{"formula": "Y3MnGaS7", "sg": "P63", "xc": "r2SCAN", "T_MF [K]": 351, "magnon band width [meV]": 36, "maximum magnon velocity [km s⁻¹]": 17, "lowest magnon propagation speed [km s⁻¹]": 0.95}
{"formula": "EuRh2As2", "sg": "I4/mmm", "xc": "r2SCAN+U", "T_MF [K]": 120, "Θ_CW [K]": 27, "magnon band width [meV]": 10, "maximum magnon velocity [km s⁻¹]": 3.3}
{"formula": "RuY2Si2", "sg": "C2/m, no. 12", "xc": "r2SCAN", "T_MF [K]": 78}
{"formula": "Sr4FeSnO8", "sg": "P4/mmm", "xc": "r2SCAN", "T_MF [K]": 740, "Θ_CW [K]": 735}
{"formula": "MnBaO2Br", "sg": "Cmcm, no. 63", "xc": "r2SCAN", "T_MF [K]": 213, "Θ_CW [K]": -227}
{"formula": "Fe3Ba4O10", "sg": "I4/mmm, no. 139", "xc": "r2SCAN", "T_MF [K]": 609, "Θ_CW [K]": 584, "magnon band width [meV]": 187}
{"formula": "NaBa3Ir2O9", "sg": "P63/mmc", "xc": "r2SCAN", "T_MF [K]": 166, "Θ_CW [K]": 43}
{"formula": "C2H8Cl3MnN", "sg": "P21/c, no. 14", "xc": "r2SCAN", "T_MF [K]": 110, "Θ_CW [K]": -113, "magnon band width [meV]": 11, "maximum magnon velocity [km s⁻¹]": 5.5, "lowest magnon propagation speed [km s⁻¹]": 0.07}
{"formula": "Ni3LiCl8", "sg": "C2/m, no. 12", "xc": "r2SCAN", "T_MF [K]": 93, "Θ_CW [K]": 70}
{"formula": "K4Cu3Br10", "sg": "I4/mmm", "xc": "r2SCAN", "T_MF [K]": 30, "Θ_CW [K]": 7.1}
{"formula": "Y5Co3", "sg": "I4/mcm", "xc": "r2SCAN", "T_MF [K]": 549, "Θ_CW [K]": 121}
{"formula": "NH4MnCl3", "sg": "P21/c, no. 14", "xc": "r2SCAN", "T_MF [K]": 140, "Θ_CW [K]": -147}
{"formula": "MnBa2P2", "sg": "Ibam, no. 72", "xc": "r2SCAN", "T_MF [K]": 712, "Θ_CW [K]": -828}
{"formula": "PdMnNaO4", "sg": "Imma, no. 74", "xc": "r2SCAN", "T_MF [K]": 169, "Θ_CW [K]": -166, "magnon band width [meV]": 22, "maximum magnon velocity [km s⁻¹]": 9.8, "lowest magnon propagation speed [km s⁻¹]": 1.2}
{"formula": "CsLuMnO3", "sg": "Cmcm", "xc": "r2SCAN", "T_MF [K]": 204, "Θ_CW [K]": -221, "magnon band width [meV]": 22, "maximum magnon velocity [km s⁻¹]": 12}
{"formula": "3R-TaSe2", "sg": "R3m, no. 160", "xc": "r2SCAN", "T_MF [K]": 331, "Θ_CW [K]": 89, "magnon band width [meV]": 232}
{"formula": "AlMn5Cr4", "sg": "P4/mmm, no. 123", "xc": "r2SCAN", "T_MF [K]": 1830, "Θ_CW [K]": -3550}